## Sc6Pt5Ag [Immm], temperature: 1200
PET-MAD, by classical dynamics results
mean αL (300–1200 K) from uMLIP molecular dynamics: 15.4 ppm/°C

## LaPd6As4 [P-6m2], temperature: 1200
PET-MAD, by classical dynamics results
mean αL (300–1200 K) from uMLIP molecular dynamics: 22.0 ppm/°C

## Pt2Ge3 [Pnma], temperature: 1200
PET-MAD, by classical dynamics results
mean αL (300–1200 K) from uMLIP molecular dynamics: 12.1 ppm/°C

## Sc4NiAg3 [P4/mmm, #123], temperature: 1200
PET-MAD, by classical dynamics results
mean αL (300–1200 K) from uMLIP molecular dynamics: 16.0 ppm/°C